Neutral antisite Hg on the Zn sublattice (Hg$_{Zn}$) in ordered Cd$_{0.25}$Hg$_{0.25}$Zn$_{0.5}$S (P$\bar{4}$2m) (32-atom cell, chemical potentials of the pure elements) was studied in r²SCAN, where its formation energy equals 1.59 eV.
Within r2SCAN+rVV10, the (100) surface plane of Co-Ni-Zn compound CoNi$_{2}$Zn (I4/mmm) (5.3 Å thick film) is found to have a work function of 4.78 eV.
A freestanding sheet of SnZnSSe (R3m) (thickness of 2 layers) was studied in LDA, where its calculated band gap equals 1.19 eV.
The (10$\bar{1}$0) surface plane of Ba$_{2}$MgF$_{6}$ (barium magnesium fluoride) (P$\bar{3}$m1) (19.9 Å thick film) was studied in PBEsol, where its calculated band gap equals 5.22 eV.
ordered AlP$_{0.5}$As$_{0.5}$ (P1) was studied in r²SCAN, where its calculated widest gap near the Fermi level equals 2.024 eV and its calculated gap between filled and empty levels equals 2.024 eV.
Within HSE06, a sheet of SiP is found to have an electron affinity of 3.96 eV.
Within MACE-MPA-0 (machine-learned potential), a Pb-for-In substitution (Pb$_{In}$) in AgInSTe (I2$_{1}$2$_{1}$2$_{1}$) (1/8 substitution) is found to have a substitution energy of 0.82 eV.
Within r2SCAN+SOC, the (110) surface plane of Ce-Ru-Al compound Ce$_{2}$Ru$_{2}$Al (Cmce) (10.1 Å thick film) (remark: doubtful: it includes the strain energy of another functional's geometry) is found to have a surface energy of 1.19 J/m2.
Within r²SCAN, a Cl-for-Br substitution (Cl$_{Br}$) (next to 3 Sc and 1 Y) in Y$_{2}$Sc$_{2}$BBr$_{5}$ (C2/m) (1/15 substitution) is found to have a lattice constant a of 17.24 Å, a lattice constant b of 3.803 Å, a lattice constant c of 8.129 Å, a mean distance from the doped site to its 4 nearest neighbours of 2.831 Å and a change in volume per atom of -0.658 %.
A (110) surface slab of W-Cu-Al compound WCu$_{4}$Al$_{3}$ (t ≈ 8 Å, outermost Al atoms replaced with Ir) was studied in rev-vdW-DF2, where its density of states within about 0.2 eV of the Fermi level equals 0.561 states/eV per atom.
Within PET-OMat-S (machine-learned potential), a neutral Cs vacancy defect (Vac$_{Cs}$) in Cs$_{2}$NaAsBr$_{6}$ (Fm$\bar{3}$m) (30-atom cell, chemical potentials of the pure elements) is found to have a formation energy of 4.19 eV.
Ti2VS4Te2 (C2/m) was studied in PET-OMat-S (machine-learned potential) (remark: doubtful: it includes the strain energy of another functional's geometry), where its formation energy equals -0.96 eV/atom.
Within HISS, the (001) surface plane of Lu-Ir compound Lu$_{5}$Ir$_{2}$ (C2/c) (7.0 Å thick film) is found to have a calculated band gap of 0.00 eV.
FeCoSi (Pnma) was studied in optB86b-vdW, where its density of states within about 0.4 eV of the Fermi level equals 1.021 states/eV per atom, its spin polarisation near the Fermi level equals -40.41 % and its largest spin moment on one atom equals 1.933 μB.
A freestanding sheet of P$_{2}$WO$_{8}$ (P$\bar{3}$m1) (1-layer slab) was studied in r2SCAN+rVV10, where its mean distance to the nearest neighbour equals 1.556 Å, its height between the outermost atoms equals 6.442 Å and its lattice constant a equals 5.128 Å.
Within HSE06, a (110) surface slab of Hf-Ti-Cu compound HfTiCu (t ≈ 11 Å, outermost Cu atoms replaced with Pd) (remark: doubtful) is found to have a work function of 4.14 eV.
Within HSE06, a (100) surface slab of Sc-Hf-Sn compound ScHfSn (thickness ≈ 8 Å, indexed as {110} in the underlying tetragonal cell, Ti substituted for the outermost Sc) is found to have a magnetic moment of 0.22 μB/atom.
Within PBEsol, ZrMoN$_{2}$ (zirconium molybdenum nitride) (R$\bar{3}$) is found to have a lattice constant a of 5.104 Å and a lattice constant c of 17.34 Å.
Within HSEsol, a neutral Ag vacancy defect (Vac$_{Ag}$) (next to 10 Ag and 2 Rh) in Rh-Ag compound RhAg$_{8}$ (I4/mmm) (27-atom supercell) is found to have a density of states within about 0.4 eV of the Fermi level of 0.340 states/eV per atom.
The (11$\bar{2}$0) surface plane of La-Pt-Pd-In compound LaPtPdIn (P$\bar{6}$m2) (6.9 Å thick film) was studied in HSE06, where its work function equals 3.45 eV.
Within WC, the (010) ordered GeS$_{0.5}$Se$_{0.25}$Te$_{0.25}$ surface (P2$_{1}$/m) (3.9 Å thick film) is found to have an ionization potential of 4.84 eV.
Within LDA, a Sn-for-Al substitution (Sn$_{Al}$) in monoclinic AlNbO$_{4}$ (1/6 substitution) is found to have a net spin moment of the cell of 1 μB and a largest spin moment on one atom of 0.560 μB.
A Bi-for-Hg substitution (Bi$_{Hg}$) in cinnabar-type HgSe (P3$_{2}$21) (1/12 substitution) was studied in MACE-MPA-0 (machine-learned potential), where its substitution energy equals -0.40 eV.
Within r²SCAN, YbHgSn (P63mc) (remark: 4f levels left out) is found to have a calculated band gap of 0.00 eV.
An In-for-Pd substitution (In$_{Pd}$) in Ti-Pd compound TiPd$_{2}$ (I4/mmm) (1/18 substitution) was studied in HSE06, where its substitution energy equals -0.12 eV.
Neutral H in an interstitial position (H$_{i}$) in NaSrTa$_{2}$O$_{6}$ (sodium strontium tantalum oxide) (Cmmm) (30-atom supercell) was studied in HSE03+SOC, where its density of states within about 0.4 eV of the Fermi level equals 0.141 states/eV per atom.
Within r²SCAN, the (100) surface of Cs3AgF4 (Immm) (8.1 Å film) is found to have an electron affinity of 0.70 eV.
Within HSE06, a Ru-for-Y substitution (Ru$_{Y}$) (site 1 of 2) in C-type Y$_{2}$O$_{3}$ (1/16 substitution) is found to have a calculated gap between filled and empty levels of 2.477 eV, a net spin moment of the cell of 1 μB and a largest spin moment on one atom of 0.886 μB.
Within HSE06, the (010) surface plane of BaSi (barium silicide) (Pnma) (10.2 Å thick film) (remark: doubtful: it includes the strain energy of another functional's geometry) is found to have a surface energy of 0.55 J/m2.
The (010) surface plane of Ag-Al compound Ag$_{2}$Al (Cm) (5.8 Å thick film) was studied in LDA (remark: doubtful), where its density of states within about 0.2 eV of the Fermi level equals 0.255 states/eV per atom.
A Ga-for-Al substitution (Ga$_{Al}$) (next to 4 Al, 2 Nb, 4 Ni and 4 Ru) in Nb-Ru-Ni-Al compound NbRu$_{2}$NiAl$_{2}$ (Amm2) (doped with 25% gallium) was studied in r²SCAN, where its lattice constant a equals 3.134 Å, its lattice constant b equals 4.199 Å, its lattice constant c equals 12.57 Å, its mean distance from the doped site to its 14 nearest neighbours equals 2.779 Å and its change in volume per atom equals 0.182 %.
A Bi-for-Ge substitution (Bi$_{Ge}$) (next to 4 Si) in ordered Si$_{0.5}$Ge$_{0.5}$ (P$\bar{4}$m2) (1/32 substitution) was studied in r²SCAN (remark: doubtful), where its substitution energy equals 1.64 eV.